Simulation summary

At the HSE06, with the vacuum from r²SCAN+rVV10 level, a (010)-oriented triclinic AlAs2GaO8 surface (P-1) shows an E_vac − E_CBM (HSE06, most stable face) of 5.86 eV. According to HSE06, with the vacuum from r²SCAN+rVV10, a (001)-oriented triclinic As3O15Ta2V surface (P-1) has an E_vac − E_CBM (HSE06, most stable face) of 7.01 eV. According to HSE06, with the vacuum from r²SCAN+rVV10, a (010)-oriented orthorhombic Cl9GaTl2 surface (C222_1) has an E_vac − E_CBM (HSE06, most stable face) of 6.77 eV. At the HSE06, with the vacuum from r²SCAN+rVV10 level, a (001)-oriented monoclinic ClDyO3Ti surface (C2/m) (remark: 4f levels left out) shows an E_vac − E_CBM (HSE06, most stable face) of 3.54 eV. At the HSE06, with the vacuum from r²SCAN+rVV10 level, the (100) surface of Ag2Nb3O7F3 (P21) shows an E_vac − E_CBM (HSE06, most stable face) of 6.21 eV. According to HSE06, with the vacuum from r²SCAN+rVV10, a (001)-oriented triclinic MoNi2O15V4 surface (P-1) has an E_vac − E_CBM (HSE06, most stable face) of 5.72 eV. According to HSE06, with the vacuum from r²SCAN+rVV10, a (100)-oriented triclinic As4BiO20Sb3 surface (P1) has an E_vac − E_CBM (HSE06, most stable face) of 6.19 eV. At the HSE06, with the vacuum from r²SCAN+rVV10 level, a (011)-oriented α-AsLiO6U surface (P-1) shows an E_vac − E_CBM (HSE06, most stable face) of 4.59 eV. At the HSE06, with the vacuum from r²SCAN+rVV10 level, a (001)-oriented monoclinic MoNiO9V2 surface (C2/m) shows an E_vac − E_CBM (HSE06, most stable face) of 6.39 eV. According to HSE06, with the vacuum from r²SCAN+rVV10, the (010) surface of NiCr2O7 (Cmcm) has an E_vac − E_CBM (HSE06, most stable face) of 6.02 eV. According to HSE06, with the vacuum from r²SCAN+rVV10, a (0001)-oriented trigonal Br3Cl4GaI6Sn4 surface (P-3) has an E_vac − E_CBM (HSE06, most stable face) of 5.63 eV.